{"compound": "Ca₂CoN₂Ni", "space_group": "Pmmm, orthorhombic", "method": "DFT (r2SCAN)", "remark": "doubtful: the cells may be in different spin or electronic states, so their differences needn't come from the stated change", "D(E) averaged from about 0.4 eV below to about 0.4 eV above EF [states/eV per atom]": 0.538}
{"compound": "CaCuF₆", "space_group": "R3̄, rhombohedral", "method": "DFT (r2SCAN)", "D(E) averaged from about 0.4 eV below to about 0.4 eV above EF [states/eV per atom]": 0.348, "spin polarization near the Fermi level [%]": 98.80, "largest single-site spin moment (m_max) [μ_B]": 0.658}
{"compound": "GeIn₂P₄Sn", "space_group": "Fmm2, orthorhombic", "system": "neutral germanium vacancy, calculated in a cell of 32 atoms", "method": "r2SCAN+D3(BJ)-ATM", "D(E) averaged from about 0.4 eV below to about 0.4 eV above EF [states/eV per atom]": 0.130}
{"compound": "NbS₆Se₂W₃", "space_group": "Imm2, orthorhombic", "system": "vanadium dopant on a tungsten site (next to 6 S), 1/6 substitution", "method": "TPSS", "D(E) averaged from about 0.4 eV below to about 0.4 eV above EF [states/eV per atom]": 0.356}
{"compound": "LaPRh", "space_group": "I4₁md, tetragonal", "method": "r2SCAN+SOC", "D(E) averaged from about 0.4 eV below to about 0.4 eV above EF [states/eV per atom]": 0.545}
{"compound": "CHf₄N₄Ti", "space_group": "I4/m, tetragonal", "system": "neutral hafnium vacancy, calculated in a cell of 30 atoms", "method": "DFT (PBEsol)", "D(E) averaged from about 0.4 eV below to about 0.4 eV above EF [states/eV per atom]": 0.249}
{"compound": "Co₂FeGe₂", "space_group": "Pmma, orthorhombic", "system": "antimony dopant on a germanium site (9-fold site), x_Sb = 12.5%", "method": "DFT (PBEsol)", "D(E) averaged from about 0.4 eV below to about 0.4 eV above EF [states/eV per atom]": 0.881, "spin polarization near the Fermi level [%]": -29.19, "total magnetization of the cell [μ_B]": 9.856, "largest single-site spin moment (m_max) [μ_B]": 2.170}
{"compound": "IrCoGa2", "space_group": "Fm-3m", "system": "neutral H interstitial, 32-atom cell", "method": "DFT (PBEsol)", "D(E) averaged from about 0.4 eV below to about 0.4 eV above EF [states/eV per atom]": 0.478, "spin polarization near the Fermi level [%]": 13.93, "largest single-site spin moment (m_max) [μ_B]": 0.529}
{"compound": "Al₄FeMn", "space_group": "P4/mmm, tetragonal", "system": "nickel dopant on a manganese site, 1/4 substitution", "method": "DFT (PBEsol)", "D(E) averaged from about 0.4 eV below to about 0.4 eV above EF [states/eV per atom]": 0.486, "spin polarization near the Fermi level [%]": -23.33, "total magnetization of the cell [μ_B]": 2.428, "largest single-site spin moment (m_max) [μ_B]": 1.061}
{"compound": "W2Ga2Al7", "space_group": "C2/m", "method": "r2SCAN+SOC", "D(E) averaged from about 0.4 eV below to about 0.4 eV above EF [states/eV per atom]": 0.332}
{"compound": "ZrV3Mo2N6", "space_group": "P3m1", "system": "neutral Zr vacancy, 48-atom cell", "method": "hybrid DFT (HSE06)", "D(E) averaged from about 0.4 eV below to about 0.4 eV above EF [states/eV per atom]": 0.411}
{"compound": "perovskite O₃TiY", "system": "molybdenum dopant on a titanium site, 1/8 substitution", "method": "DFT (PBEsol)", "remark": "doubtful: the cell isn't fully relaxed", "D(E) averaged from about 0.4 eV below to about 0.4 eV above EF [states/eV per atom]": 0.378, "spin polarization near the Fermi level [%]": 57.45, "total magnetization of the cell [μ_B]": 3.988, "largest single-site spin moment (m_max) [μ_B]": 0.861}
{"compound": "Cu2GeSTe2", "space_group": "Cm", "method": "rMS-RPBEl", "D(E) averaged from about 0.4 eV below to about 0.4 eV above EF [states/eV per atom]": 0.295}
{"compound": "Al₃Nb₂Ru₆Ti", "space_group": "C2/m, monoclinic", "method": "r2SCAN+rVV10+SOC", "D(E) averaged from about 0.4 eV below to about 0.4 eV above EF [states/eV per atom]": 0.466}
{"compound": "Ge₃OY₅", "space_group": "P6₃/mcm, hexagonal", "system": "nitrogen dopant on an oxygen site, 1/4 substitution", "method": "SOGGA", "D(E) averaged from about 0.4 eV below to about 0.4 eV above EF [states/eV per atom]": 0.362}
{"compound": "In₅PdSc", "space_group": "P4/mmm, tetragonal", "system": "zirconium dopant on a scandium site, 1/4 substitution", "method": "DFT (LDA)", "D(E) averaged from about 0.4 eV below to about 0.4 eV above EF [states/eV per atom]": 0.432}